| crystal | symmetry | case | method | remark | result |
|---|---|---|---|---|---|
| amorphous multicomponent oxide with In, Ga and Zn cations in a mole ratio of 3:1:1 | - | O atom (bonded to 1 In and 3 Ga; 2.58 Å from the defect) at an O vacancy holding one H (charge +1; as H on metal; the missing O was bonded to 1 In and 2 Ga; nearest metals Ga at 1.9 Å, Ga at 2.2 Å, In at 2.8 Å, In at 3.4 Å and In at 3.5 Å) | HSE06 on r2SCAN geometries | such values missed their lab check; a learned potential made the glass | ¹⁷O quadrupolar coupling constant C_Q 2.21 MHz |
| dissociation of adsorbed CH3CCHC(CH3)O into CH3CCHCCH3* and O* on Al-terminated NiAl(100) | - | - | harmonic transition-state theory on optB88-vdW//rev-vdW-DF2 | the same calculation in rev-vdW-DF2 missed its lab check on barriers; a lower path, on which other bonds change too, may exist | log10 of the rate constant of the forward reaction in s⁻¹ at 200 °C 10.0; log10 of the rate constant of the forward reaction in s⁻¹ at 300 °C 10.5; log10 of the rate constant of the forward reaction in s⁻¹ at 400 °C 10.9; log₁₀(k_−1/s⁻¹), reverse step, per site with θ = 1 for each reacting adsorbate, T = 300 °C -2.7 |
| Sb_4 cluster on TiN(111) with O at 100% of the next-layer N sites | - | best structure from the search, no reaction with the substrate | PBEsol | the same calculation in r2SCAN+rVV10 missed its lab check; an idealized termination | energy per atom to break the cluster up completely into isolated adatoms on the surface 1.62 eV; binding energy of one atom to the rest of the adsorbed cluster, relative to an isolated adatom (positive if bound) 2.14 eV; energy released per atom on forming the adsorbed cluster from free gas-phase atoms (positive if exothermic) 2.66 eV; energy to split into supported clusters of 2 and 2 atoms 2.73 eV |
| InGaZnO4 | P2/m | vacancy of O next to a vacancy of O, Ga and Zn ordered in rows, charge +1, spin 1/2, on the O site with 3 In and 1 Zn at a mean 2.12 Å and the O site with 3 In and 1 Zn at a mean 2.12 Å, about C2h symmetry, nucleus: In with 5 O at 2.12 to 2.20 Å, with the most spin, mean of 2 alike | r2SCAN on HSE06 geometries | this charge is never the stable one; the isotropic part lacks core polarization | ¹¹⁵In isotropic hyperfine constant 1150 MHz; ¹¹⁵In dipolar hyperfine coupling T (A∥ = A_iso + 2T) 30.4 MHz |
| Ge(110), with one H on each top Ge atom | - | etch step F2(g) → 2 F (together on the site's own Ge), with the surface's Ge-Ge (the named bond) and Ge-F parted, and Ge-F formed (the first reaction of F2 near the Ge-Ge back bond of (*Ge)(*GeH)2GeF), 1.36 nm² cell | HSE06-D3(BJ)//r2SCAN+rVV10 with a ωB97M-V cluster correction | not checked against measurements | ΔE_rxn from isolated reactants to product -6.19 eV |
| outward diffusion of O at the Sc-terminated ScSi(010) surface | - | axes c < a < b, 1.7 O atoms/nm², from its most stable site up to 2.15 Å deep to that on the surface | RPBE on rescaled rev-vdW-DF2 geometries | not checked against measurements; run without spin, though it may be magnetic | energy barrier for the entire pathway, neglecting zero-point vibrational energy 1.24 eV |
| oxidative attack by aqueous peroxyacetic acid on the Ge–H bond of the Ge model cluster Ge(GeH3)F2-H | - | 3 more waters included explicitly, 1 mol dm⁻³ etchant, oxidation proceeds stepwise | r2SCAN-D4/SMD//B3LYP-D4 | this method missed its lab check; in ωB97M-V/SMD it lies below a neighboring minimum, so is no barrier from that side | first transition-state free energy with respect to infinitely separated reactants (germanium–oxygen bond formation and hydrogen transfer, 25 °C) 23.2 kJ/mol |
| amorphous oxide of In and Ga in the atomic ratio 1:2 | - | O atom (bonded to 2 In and 2 Ga; 3.98 Å from the defect) at interstitial H (charge -1; as H on metal; nearest metals Ga at 1.5 Å, Ga at 2.8 Å, Ga at 3.0 Å, Ga at 3.3 Å and In at 3.4 Å) | HSE06 on r2SCAN geometries | such values missed their lab check; a learned potential made the glass; usually not the lowest form at this charge; the sign means little, as η is near 1 | ¹⁷O quadrupolar coupling constant C_Q -3.94 MHz |